{"formula": "Ge(001)-(2×1) slab with the remaining surface sites passivated by hydrogen", "case": "band of the symmetric B-H stretch of BH2 bonded to two Ge (one mode per cell) at the reacting site after the step B2H6(g) → BH3* + BH3(g) (at the two atoms of one dimer (bare Ge and bare Ge)), cell area 2.6 nm²", "xc": "rev-vdW-DF2", "remark": "the product may have lower forms", "mean bond distance of the stretching bonds [Å]": 1.204}
{"formula": "α-cristobalite SiO2(101) slab bearing 4.9 single silanols (≡Si-OH) per square nanometer of surface", "case": "band of the O-H stretch of hydrogen-bonded OH bonded to Si (one mode per cell) at the reacting site before the step O-HfCl3* + MeOH → O-HfCl2(OMe)* + HCl (earlier: HfCl4 binds at O-H and loses Cl as HCl), cell area 1.6 nm²", "xc": "PBEsol", "mean bond distance of the stretching bonds [Å]": 0.985}
{"formula": "bare ruthenium (0001) substrate", "case": "band of the Ti-N stretch of N bonded to two C and Ti (one mode per cell) at the reacting site after the step Ti(NMe2)4 → Ti(NMe2)3* + NMe2*, cell area 1.0 nm²", "xc": "rev-vdW-DF2", "remark": "the product may have lower forms", "mean bond distance of the stretching bonds [Å]": 1.933}
{"formula": "β-Si3N4(0001) with 6.0 NH2 and 6.0 NH per nm²", "case": "band of the Hf-N stretch of NH2 bonded to Hf (the higher in wavenumber of 2 such; one mode per cell) at the reacting site after the step N-HfCl2(NH2)* + NH3 → N-HfCl(NH2)2* + HCl (earlier: HfCl4 binds at N-H and loses Cl as HCl, then NH3 replaces the grafted group's Cl with NH2, releasing HCl), 1.5 nm² cell", "xc": "rev-vdW-DF2", "remark": "the product may have lower forms", "mean bond distance of the stretching bonds [Å]": 2.088}
{"formula": "otherwise clean Si(111)-2×2 with adatoms", "case": "band of the Si-Cl stretch of Cl bonded to Si (mixed with the motion of the slab's own bonds; one mode per cell) at the reacting site before the step Cl* + H* → HCl(g) (at an adatom and the nearest rest atom (Si-Cl and Ge-H)), 1.5 nm² cell", "xc": "PBEsol", "mean bond distance of the stretching bonds [Å]": 2.078}
{"formula": "amorphous HfO2 with 6.7 OH/nm²", "case": "band of the O-H stretch of hydrogen-bonded OH bonded to two Hf (one mode per cell) at the reacting site after the step O-H* + SiMe3(NMe2) → O-SiMe3* + HNMe2, cell area 1.2 nm²", "xc": "rev-vdW-DF2", "remark": "one small patch, and a learned potential made the glass; the product may have lower forms", "mean bond distance of the stretching bonds [Å]": 0.997}
{"formula": "(001)-oriented monoclinic WO3 with a bare surface", "case": "band of the antisymmetric Hf-Cl stretch of Cl bonded to Hf (one mode per cell) at the reacting site after the step HfCl4 → HfCl3* + Cl*, cell area 1.1 nm²", "xc": "rev-vdW-DF2", "remark": "the product may have lower forms", "mean bond distance of the stretching bonds [Å]": 2.308}
{"formula": "bare rhodium (111) substrate", "case": "band of the symmetric N-H stretch of NH2 bonded to two Rh (2 modes per cell) at the reacting site after the step N2H4 → NH2* + NH2* (N2H4 dissociates at its N-N bond), cell area 1.0 nm²", "xc": "rev-vdW-DF2", "remark": "the product may have lower forms", "mean bond distance of the stretching bonds [Å]": 1.027}
{"formula": "amorphous InGaZnO4 with 6.9 OH per nm²", "case": "band of the Si-O stretch of OH bonded to Ga and Si (one mode per cell) at the reacting site after the step O-SiH2(NHtBu)* + H2O → O-SiH2(OH)* + tBuNH2 (earlier: SiH2(NHtBu)2 binds at O-H and loses NHtBu as tBuNH2), 1.2 nm² cell", "xc": "PBEsol", "remark": "one small patch, and a learned potential made the glass; the product may have lower forms", "mean bond distance of the stretching bonds [Å]": 1.682}
{"formula": "4H-SiC(0001) surface with each topmost Si atom terminated by one OH group", "case": "band of the O-H stretch of hydrogen-bonded OH bonded to Si (7 modes per cell) at the reacting site before the step O-H* + Hf(NMe2)4 → O-Hf(NMe2)3* + HNMe2, cell area 1.0 nm²", "xc": "r2SCAN+rVV10", "remark": "an idealized termination", "mean bond distance of the stretching bonds [Å]": 0.971, "interatomic force constant along the bond axis, from the Cartesian Hessian [eV/Å²]": 45.4, "length of the H···O hydrogen bond [Å]": 2.14}
{"formula": "TiN(111) capped by a complete O layer occupying the sites the next N layer would take, one O in three bearing H", "case": "band of the antisymmetric Ti-O stretch of OH bonded to three Ti (8 modes per cell), cell area 0.9 nm²", "xc": "rev-vdW-DF2", "remark": "an idealized termination", "mean bond distance of the stretching bonds [Å]": 2.133}
{"formula": "Si0.5Ge0.5(100) with OH bonded to each dimer's Si and H bonded to its Ge, alternating from side to side along the dimer row", "case": "band of the Mo-Cl stretch of Cl bonded to Mo (mixed with the skeletal bend at Mo bonded to Cl and three O; one mode per cell) at the reacting site after the step O-H* + MoO2Cl2 → O-MoO2Cl* + HCl, cell area 1.2 nm²", "xc": "PBEsol", "remark": "one random arrangement of the alloy; the product may have lower forms", "mean bond distance of the stretching bonds [Å]": 2.245}
{"formula": "bare molybdenum (110) substrate", "case": "band of the antisymmetric C-H stretch of CH3 bonded to Mo and Si (2 modes per cell) at the reacting site after the step SiMe3(NMe2) → SiMe3* + NMe2*, cell area 1.1 nm²", "xc": "PBEsol", "remark": "the product may have lower forms", "mean bond distance of the stretching bonds [Å]": 1.103}
{"formula": "bare iridium (111) substrate", "case": "band of the symmetric Si-C stretch of CH3 bonded to Si (one mode per cell) at the reacting site before the step Cl* + SiMe3* → SiMe3Cl (earlier: SiMe3Cl dissociates at its bond to Cl), cell area 1.0 nm²", "xc": "r2SCAN+rVV10", "mean bond distance of the stretching bonds [Å]": 1.881, "interatomic force constant along the bond axis, from the Cartesian Hessian [eV/Å²]": 13.6}
{"formula": "bare hexagonal-structure La2O3(0001) slab", "case": "band of the Hf-Cl stretch of Cl bonded to Hf (mixed with the La-O stretch of O bonded to Hf and two La; one mode per cell) at the reacting site after the step HfCl4 → HfCl3* + Cl*, cell area 1.2 nm²", "xc": "rev-vdW-DF2", "remark": "other bonds also changed, which the equation doesn't show; the product may have lower forms", "mean bond distance of the stretching bonds [Å]": 2.382}
{"formula": "GaN(10-10) slab with a single H adsorbed on every top-layer N and a single NH2 on every top-layer Ga", "case": "band of the antisymmetric Hf-Cl stretch of Cl bonded to Hf (mixed with the skeletal bend at Ga bonded to four N; one mode per cell) at the reacting site after the step N-H* + HfCl4 → N-HfCl3* + HCl, cell area 1.0 nm²", "xc": "PBEsol", "remark": "the product may have lower forms", "mean bond distance of the stretching bonds [Å]": 2.442}
{"formula": "bare aluminum (111) substrate", "case": "band of the Al-O stretch of O bonded to Al and Mo (the higher in wavenumber of 2 such; one mode per cell) at the reacting site after the step MoO2Cl2 → MoO2Cl* + Cl*, cell area 1.1 nm²", "xc": "PBEsol", "remark": "the product may have lower forms", "mean bond distance of the stretching bonds [Å]": 1.810}
{"formula": "OH-terminated α-Al2O3(1-102) with 4.1 terminal OH nm⁻² and 4.1 bridging OH nm⁻²", "case": "band of the O-H stretch of hydrogen-bonded OH bonded to three Al (the lower in wavenumber of 2 such; one mode per cell) at the reacting site after the step O-H* + HfCl4 → O-HfCl3* + HCl, cell area 1.2 nm²", "xc": "r2SCAN+rVV10", "remark": "the product may have lower forms", "mean bond distance of the stretching bonds [Å]": 1.022, "interatomic force constant along the bond axis, from the Cartesian Hessian [eV/Å²]": 26.0, "length of the H···O hydrogen bond [Å]": 1.61}